Simulation summary

| Formula | Space group | Case | Functional | min. phonon freq. (10% tensile strain, small-supercell q-points, excl. Γ acoustic modes, imaginary if < 0) [THz] | min. phonon freq. (12.5% tensile strain, small-supercell q-points, excl. Γ acoustic modes, imaginary if < 0) [THz] |
|---|---|---|---|---|---|
| cubic cobalt metal (Co) | Fm-3m | [100] tensile deformation with full transverse and shear relaxation | PBEsol | 1.93 | 0.85 |